DFT results

With DFT-HSE06, we obtain for the (31-1) surface of Ca2HfSnN4 (P2/m) (ending in N (out of Ca2HfSnN4) over Ca2HfSnN3 (out of Ca2HfSnN4) and Ca2HfSnN4, from the bulk band edges) an ionization potential of 4.3 eV. With DFT-r2SCAN, we obtain for the (100) surface of tetragonal Ga8CoTb2 (P4/mmm) (top layer Tb2CoGa3, then 5 Ga) a work function of 3.6 eV. With DFT-HSE06, we obtain for the V<sub>Zn</sub>–In<sub>Zn</sub> complex in zinc selenide (ZnSe) a transition level above valence band (0/-1) of 0.39 eV and a transition level below conduction band (0/-1) of 2.03 eV. Calculations on the point defect Sn<sub>In</sub> in InBiTe<sub>2</sub> (R3m, #160) with r2SCAN+rVV10 with HSE06 band edges (remark: The perfect crystal gains by a distortion that a defect or a carrier set off in another calculation, so it is probably unstable at 0 K, and these numbers are for the undistorted form) yield a transition level above valence band (0/-1) of 0.00 eV and a transition level below conduction band (0/-1) of 0.15 eV. With r2SCAN with HSE06 band edges, we obtain for the point defect H<sub>i</sub> in majindeite (Mo<sub>3</sub>Mg<sub>2</sub>O<sub>8</sub>) (in the growth that favours it most) a formation energy with Fermi level in mid gap of 0.83 eV. Measurements on Cu (phase not stated) find a work function of 4.65 eV (polycrystal or average over low-index faces). With DFT-r2SCAN, we obtain for 9R copper(10-11) surface (top layer Cu, then Cu and Cu) a work function of 4.8 eV. With DFT-r2SCAN, we obtain for In<sub>2</sub>MgF<sub>4</sub>(110) surface (C2/c, #15) (top layer In, then F) a tensile surface stress averaged over directions of 0.1 N/m. With DFT-r2SCAN, we obtain for BeMgSi<sub>2</sub>P<sub>4</sub>(101) surface (I-4, #82) (top layer a half-occupied layer of Mg, then P and Si, from the bulk band edges) an ionization potential of 5.5 eV.